r2SCAN+rVV10 predicts that an N atom (bonded to 2 C and Ta, and to Si of the surface) of intact adsorbed Ta(NMe2)5 on (2×1)-reconstructed Si(100) surface with each dimer atom capped by one F (surface coverage 0.85 nm⁻²) (remark: at best metastable, as a reacted form is lower) has a shortest N-C bond distance of 1.47 Å, a d_max(N–C) of 1.49 Å, a N–Ta bond length of 2.38 Å, a N–Si bond length to the surface of 1.88 Å and a height above the topmost non-hydrogen atom of the adsorbate-free surface of 0.3 Å.
r2SCAN+rVV10 gives an N atom (in C12H33HfN4; bonded to 2 C and Hf; one of 3 alike) of reacted Hf(NEtMe)4 (turned into C12H33HfN4 (with H from the slab, on O)) on β-Si3N4 (0001) facet functionalized with OH at 6.0/nm² and NH at 6.0/nm² (surface coverage 0.67 nm⁻²) (remark: the surface is metastable, as it has a lower form; other products may be lower) a shortest N-C bond distance of 1.45 Å, a d_max(N–C) of 1.46 Å, a N–Hf bond length of 2.02 Å and a height above the topmost non-hydrogen atom of the adsorbate-free surface of 2.8 Å.
r2SCAN+rVV10 predicts that an N atom (bonded to 2 C and Hf, and to Cu of the surface; one of 2 alike) of intact adsorbed Hf(NEtMe)4 on adsorbate-free Cu(111) (surface coverage 0.67 nm⁻²) has a shortest N-C bond distance of 1.46 Å, a d_max(N–C) of 1.47 Å, a N–Hf bond length of 2.12 Å, a N–Cu bond length to the surface of 2.26 Å and a height above the topmost non-hydrogen atom of the adsorbate-free surface of 2.5 Å.
r2SCAN+rVV10 predicts that an N atom (in C4H13HfN2O; bonded to 2 C and Hf, and to Zr of the surface) of the adsorbed product of the step O-Hf(NMe2)3* + H2O → O-Hf(NMe2)2(OH)* + HNMe2 (earlier: Hf(NMe2)4 binds at O-H and loses NMe2 as HNMe2) on hydroxylated monoclinic ZrO2(-111) surface (4.5 bridging OH/nm²) (surface coverage 0.75 nm⁻²) (remark: the product may have lower forms) has a shortest N-C bond distance of 1.46 Å, a d_max(N–C) of 1.47 Å, a N–Hf bond length of 2.16 Å, a N–Zr bond length to the surface of 2.44 Å and a height above the topmost non-hydrogen atom of the adsorbate-free surface of 1.0 Å.
r2SCAN+rVV10 predicts that an N atom (in C4H12N2Zr; bonded to 2 C and Zr, and to Hf of the surface) of the adsorbed product of the step O-H* + O-Zr(NMe2)3* → (O)2Zr(NMe2)2* + HNMe2 (earlier: Zr(NMe2)4 binds at O-H and loses NMe2 as HNMe2) on hydroxylated monoclinic HfO2(-111) surface (2.3 terminal OH/nm², 2.3 bridging OH/nm²) (surface coverage 0.76 nm⁻²) (remark: the product may have lower forms) has a shortest N-C bond distance of 1.46 Å, a d_max(N–C) of 1.47 Å, a N–Zr bond length of 2.28 Å, a N–Hf bond length to the surface of 2.31 Å and a height above the topmost non-hydrogen atom of the adsorbate-free surface of 0.7 Å.
r2SCAN+rVV10 gives an N atom (bonded to 2 C and Si, and to Zn of the surface) of intact adsorbed SiMe3(NMe2) on hydroxylated wurtzite ZnO(0001), with 5.6 bridging OH per nm² (coverage 0.92 per nm²) (remark: the slab has an unscreened polarization field; a bond of the surface opens) a shortest N-C bond distance of 1.48 Å, a d_max(N–C) of 1.49 Å, a N–Si bond length of 1.80 Å, a N–Zn bond length to the surface of 2.22 Å and a height above the topmost non-hydrogen atom of the adsorbate-free surface of 1.1 Å.
r2SCAN+rVV10 predicts that an N atom (in C6H18N3Ti; bonded to 2 C and Ti) of the adsorbed product of the step Ti(NMe2)4 → Ti(NMe2)3* + NMe2* on adsorbate-free Ta(110) (surface coverage 0.81 nm⁻²) (remark: the product may have lower forms) has a shortest N-C bond distance of 1.44 Å, a d_max(N–C) of 1.45 Å, a N–Ti bond length of 1.90 Å and a height above the topmost non-hydrogen atom of the adsorbate-free surface of 3.8 Å.
r2SCAN+rVV10 predicts that an N atom (in C16H41HfN4; bonded to 2 C and Hf; one of 3 alike) of reacted Hf(NEt2)4 (turned into C16H41HfN4 (with H from the slab, on O)) on amorphous Al2O3 surface at a coverage of 7.2 OH per nm² (surface coverage 0.45 nm⁻²) (remark: one small patch, and a learned potential made the glass; the surface is metastable, as it has a lower form; other products may be lower) has a shortest N-C bond distance of 1.44 Å, a d_max(N–C) of 1.45 Å, a N–Hf bond length of 2.06 Å and a height above the topmost non-hydrogen atom of the adsorbate-free surface of 2.8 Å.